First-principles data

| formula | space group | system | theory | result |
|---|---|---|---|---|
| beta-B3Si | - | Fe dopant on a Si site (Fe(Si)) | the study of a defect (r2SCAN, against HSE06's band edges) | defect formation enthalpy at mid-gap E_F under the growth conditions most favourable to the defect 2.64 eV |
| As4CdMgSn2 | I-4, tetragonal | Cu dopant on a Cd site (Cu(Cd)) | the study of a defect (r2SCAN+rVV10, against HSE06's band edges) | defect formation enthalpy at mid-gap E_F under the growth conditions most favourable to the defect 0.57 eV; E_form (lowest-energy defect site, midgap E_F, growth conditions favouring the defect) 0.57 eV |
| As4MgSn2Zn | I-4, tetragonal | Ir dopant on a Sn site (Ir(Sn)) | the study of a defect (r2SCAN+rVV10, against HSE06's band edges) | defect formation enthalpy at mid-gap E_F under the growth conditions most favourable to the defect 2.95 eV |
| Cd2Se3TeZn2 | C2, monoclinic | Li dopant on a Zn site (Li(Zn)) | the study of a defect (r2SCAN+rVV10, against HSE06's band edges) | defect formation enthalpy at mid-gap E_F under the growth conditions most favourable to the defect 0.29 eV; E_form (lowest-energy defect site, midgap E_F, growth conditions favouring the defect) 0.29 eV |
| CdZn2Se3 | Cc | Na on Zn's site | the study of a defect (r2SCAN+rVV10, against HSE06's band edges) | defect formation enthalpy at mid-gap E_F under the growth conditions most favourable to the defect 0.65 eV |
| RbErZnSe3 | Cmcm, orthorhombic | iron substitutional on erbium | the study of a defect (r2SCAN+rVV10, against HSE06's band edges) | defect formation enthalpy at mid-gap E_F under the growth conditions most favourable to the defect 0.87 eV |
| O9Pb3Ti2Zr | Pmm2, orthorhombic | Sb dopant on a Zr site (Sb(Zr)) | the study of a defect (r2SCAN, against HSE06's band edges, with one trapped carrier's self-interaction removed) | defect formation enthalpy at mid-gap E_F under the growth conditions most favourable to the defect -0.29 eV |
| wurtzite InP | P63mc | interstitial F | the study of a defect (r2SCAN+rVV10, against HSE06's band edges) | defect formation enthalpy at mid-gap E_F under the growth conditions most favourable to the defect 0.81 eV; interstitial formation energy at mid-gap (elemental reference) -2.74 eV |